A neutral Pd vacancy (5-fold site) in tetragonal Ba$_{2}$CaPd$_{3}$Bi$_{4}$ (No. 115) (cell size N$_{atoms}$ = 30) was studied in HSE, where its mean density of states in a window of roughly ±0.4 eV centred on E$_{F}$ equals 0.428 states/eV per atom.
A W dopant on a Ta site (site 1 of 2) in orthorhombic TaIr (No. 51) (substitution level 1/12) was studied in r2SCAN+rVV10, where its substitution energy E$_{sub}$ equals 0.68 eV.
Ag2In (Pnma) was studied in r²SCAN, where its cell length a equals 6.007 Å, its lattice constant b equals 4.244 Å and its c-axis lattice parameter equals 8.878 Å.
Within vdW-DF-C09, the tetragonal Ti$_{8}$In(001) surface (No. 139) (5.9 Å thick layer) is found to have a mean density of states in a window of roughly ±0.2 eV centred on E$_{F}$ of 1.264 states/eV per atom.
Within r²SCAN, a P dopant on a S site in trigonal La$_{3}$Bi$_{2}$S (No. 164) (substitution level 1/4) is found to have a cell length a of 4.537 Å, a c-axis lattice parameter of 11.13 Å, an average of the 6 shortest interatomic distances from the doping site of 3.052 Å and a relative change in volume per atom of 0.657 %.
Within r²SCAN, the monoclinic Pd$_{3}$Se$_{4}$(001) surface (No. 12) (11.1 Å thick layer) is found to have an average nearest-neighbor distance ⟨d$_{NN}$⟩ of 2.474 Å, a film thickness (nucleus to nucleus) of 10.40 Å and a shortest interatomic distance of 2.415 Å.
The (110) surface of ScSeS (P-1) (11.5 Å film) was studied in HSE, where its average nearest-neighbor distance ⟨d$_{NN}$⟩ equals 2.450 Å, its film thickness (nucleus to nucleus) equals 11.49 Å and its shortest interatomic distance equals 2.370 Å.
A K dopant on a Sr site (5-fold site) in orthorhombic Sr$_{3}$Sn$_{2}$O$_{7}$ (No. 63) (substitution level 1/12) was studied in mBEEF, where its total spin moment per cell equals 0.999 μB and its highest spin moment of any atom equals 0.091 μB.